Hf4Ga2BC (R3m), 1 + 1 superlattice by optB88-vdW (remark: doubtful: it includes the strain energy of another functional's geometry) -> energy of formation -0.71 eV per atom
RhZn2Ga (P21/m) by r2SCAN meta-GGA -> energy of formation -0.37 eV per atom
La2Pt2CuAuZn4 (P21/m), 2 + 2 superlattice by PET-OMAD-S (machine-learned potential) (remark: doubtful: it relaxed to a cell whose proportions differ from the given one's by over 8%) -> shear modulus (Hill average) 14.32 GPa, Young's modulus (Hill average) 40.84 GPa, Poisson's ratio (Hill average) 0.425, longitudinal speed of sound in a polycrystal 3.245 km/s, transverse speed of sound in a polycrystal 1.169 km/s, elastic Debye temperature 148.5 K
Ga2Se2Te (I41md) by HSE06 hybrid DFT -> energy of formation -0.63 eV per atom
La2NiPtGe4 (C2/m), 2 + 2 superlattice by SevenNet-l3i5 (machine-learned potential) -> bulk modulus 87 GPa
La2NiPtCu4 (Pm), 1 + 1 superlattice by HSE06 hybrid DFT (remark: doubtful: it includes the strain energy of another functional's geometry) -> energy of formation -0.38 eV per atom
CrHfC2 (I41/amd) by DFT (PBEsol) -> net moment 0.35 μB per atom
Pt3Mg2In (P4/mmm) by DFT (PBEsol) -> density of states within about 0.4 eV of the Fermi level 0.281 states/eV per atom, elastic constant C11 144.4 GPa, elastic constant C12 169.7 GPa, elastic constant C13 101.8 GPa, elastic constant C33 269.5 GPa, elastic constant C44 73.50 GPa